Simulation summary

We ran HSE06 (relaxed in HSE06) on a water interstitial (H2O or 2 OH) in amorphous In-Ga-Zn oxide of atomic ratio In:Ga:Zn = 3:1:2 (at a site beside a void where it rests at charge 0 as two hydroxyls, with O bonded to Zn at 2.06 Å, In at 2.14 Å, and O bonded to Ga at 1.96 Å, In at 2.34 Å) (remark: a learned potential made the glass; not checked against measurements, and a related check on crystals missed; one site in one model) and found that its reaction energy for dissociation of the molecule into two hydroxyls is -0.22 eV.
We ran DFT-r2SCAN on one added water molecule (whole or as two hydroxyls) in amorphous InGaZnO4 of low density (5.53 g/cm³) (at a site beside a void where it rests at charge 0 as two hydroxyls, with O bonded to Zn at 1.96 Å, In at 2.22 Å, and O bonded to In at 2.23 Å, In at 2.23 Å, In at 2.57 Å) (remark: a learned potential made the glass; not checked against measurements, and a related check on crystals missed; one site in one model; includes a lasting rearrangement of the glass) and found that its reaction energy for dissociation of the molecule into two hydroxyls is -0.34 eV.
When one added water molecule (whole or as two hydroxyls) in amorphous In-Ga-Zn oxide (In:Ga:Zn = 10:1:1) (at a site beside a void where it rests at charge 0 as two hydroxyls, with O bonded to In at 2.12 Å, In at 2.14 Å, and O bonded to In at 2.12 Å, In at 2.18 Å) is calculated with HISS (remark: a learned potential made the glass; not checked against measurements, and a related check on crystals missed; one site in one model), the reaction energy for dissociation of the molecule into two hydroxyls is -0.74 eV.
When a water interstitial (H2O or 2 OH) in amorphous In-Ga-Zn oxide of atomic ratio In:Ga:Zn = 1:1:2 (at a site beside a void where it rests at charge 0 as two hydroxyls, with O bonded to Ga at 1.86 Å, In at 2.21 Å, and O bonded to Zn at 1.96 Å, Zn at 2.11 Å, In at 2.22 Å) is calculated with HSE06 (relaxed in HSE06) (remark: a learned potential made the glass; not checked against measurements, and a related check on crystals missed; one site in one model), the reaction energy for dissociation of the molecule into two hydroxyls is -0.94 eV.
When one added water molecule (whole or as two hydroxyls) in amorphous In-Ga-Zn oxide (In:Ga:Zn = 4:1:1) (at a site beside a void where it rests at charge 0 as two hydroxyls, with O bonded to Ga at 1.86 Å, In at 2.19 Å, and O bonded to Zn at 2.10 Å, In at 2.25 Å, In at 2.27 Å) is calculated with HISS (remark: a learned potential made the glass; not checked against measurements, and a related check on crystals missed; one site in one model), the reaction energy for dissociation of the molecule into two hydroxyls is -0.77 eV.
When one added water molecule (whole or as two hydroxyls) in amorphous In-Ga oxide (In:Ga = 3:1) (at a site beside a void where it rests at charge 0 as two hydroxyls, with O bonded to Ga at 1.85 Å, In at 2.14 Å, and O bonded to In at 2.13 Å, In at 2.63 Å) is calculated with DFT-HSE06 (remark: a learned potential made the glass; not checked against measurements, and a related check on crystals missed; one site in one model), the reaction energy for dissociation of the molecule into two hydroxyls is -0.10 eV.
We ran DFT-r2SCAN on a water interstitial (H2O or 2 OH) in amorphous In-Ga-Zn oxide of atomic ratio In:Ga:Zn = 1:3:2 (at a site beside a void where it rests at charge 0 as two hydroxyls, with O bonded to Ga at 1.86 Å, Zn at 1.94 Å, and O bonded to Ga at 1.87 Å) (remark: a learned potential made the glass; not checked against measurements, and a related check on crystals missed; one site in one model) and found that its reaction energy for dissociation of the molecule into two hydroxyls is -0.60 eV.
We ran HISS on a water interstitial (H2O or 2 OH) in amorphous In-Ga-Zn oxide of atomic ratio In:Ga:Zn = 1:3:6 (at a site beside a void where it rests at charge 0 as two hydroxyls, with O bonded to Ga at 1.94 Å, Zn at 1.97 Å, Zn at 2.25 Å, and O bonded to Zn at 1.95 Å, Zn at 1.97 Å) (remark: a learned potential made the glass; not checked against measurements, and a related check on crystals missed; one site in one model) and found that its reaction energy for dissociation of the molecule into two hydroxyls is -0.01 eV.
We ran DD-PBE0 on one added water molecule (whole or as two hydroxyls) in amorphous In-Ga-Zn oxide (In:Ga:Zn = 5:1:6) (at a site beside a void where it rests at charge 0 as two hydroxyls, with O bonded to Zn at 2.06 Å, In at 2.23 Å, In at 2.42 Å, and O bonded to Zn at 1.93 Å, Zn at 1.98 Å, Zn at 2.13 Å) (remark: a learned potential made the glass; not checked against measurements, and a related check on crystals missed; one site in one model) and found that its reaction energy for dissociation of the molecule into two hydroxyls is -1.11 eV.
We ran DFT-HSE06 on a water interstitial (H2O or 2 OH) in amorphous In-Ga-Zn oxide of atomic ratio In:Ga:Zn = 1:1:4 (at a site beside a void where it rests at charge 0 as two hydroxyls, with O bonded to In at 2.12 Å, In at 2.23 Å, and O bonded to Zn at 1.97 Å, In at 2.20 Å, Zn at 2.43 Å) (remark: a learned potential made the glass; not checked against measurements, and a related check on crystals missed; one site in one model; includes a lasting rearrangement of the glass) and found that its reaction energy for dissociation of the molecule into two hydroxyls is -0.57 eV.
When one added water molecule (whole or as two hydroxyls) in amorphous In-Zn oxide (In:Zn = 1:1) (at a site beside a void where it rests at charge 0 as two hydroxyls, with O bonded to Zn at 1.99 Å, Zn at 2.10 Å, In at 2.30 Å, and O bonded to In at 2.15 Å, In at 2.23 Å) is calculated with HSE06 (relaxed in HSE06) (remark: a learned potential made the glass; not checked against measurements, and a related check on crystals missed; one site in one model), the reaction energy for dissociation of the molecule into two hydroxyls is -0.46 eV.
We ran DFT-HSE06 on a water interstitial (H2O or 2 OH) in amorphous In-Ga-Zn oxide of atomic ratio In:Ga:Zn = 2:1:1 (at a site beside a void where it rests at charge 0 as two hydroxyls, with O bonded to Ga at 1.99 Å, In at 2.17 Å, In at 2.49 Å, and O bonded to In at 2.04 Å, In at 2.15 Å) (remark: a learned potential made the glass; not checked against measurements, and a related check on crystals missed; one site in one model) and found that its reaction energy for dissociation of the molecule into two hydroxyls is -0.60 eV.